First-principles data

Formula & Symmetry & Case & Functional & Result \\
\hline
Zr$_4$Ta$_4$CuAu$_3$ & #107 & - & r2SCAN & lowest optical-branch frequency at the BZ center (negative for an imaginary mode) 57.71 cm⁻¹ \\
zinc-blende Si$_{0.5}$Ge$_{0.5}$ & - & +1.5% uniaxial strain along [110] & PBEsol & lowest optical-branch frequency at the BZ center (negative for an imaginary mode) 399.5 cm⁻¹; lattice thermal conductivity at 300 K, averaged over x, y and z 107.2 W/(m·K); lattice thermal conductivity (κ$_{xx}$ + κ$_{yy}$ + κ$_{zz}$)/3 at 300 K with one isotope per element 148.9 W/(m·K) \\
ordered Sn$_{0.6}$Ge$_{0.4}$ & #44 & - & GFN1-xTB (tight binding) & lowest optical-branch frequency at the BZ center (negative for an imaginary mode) 18.03 cm⁻¹ \\
Ag3PSe4 & Pmn21 & - & PET-MAD-S 1.6 (machine-learned potential) & lowest optical-branch frequency at the BZ center (negative for an imaginary mode) 23.47 cm⁻¹ \\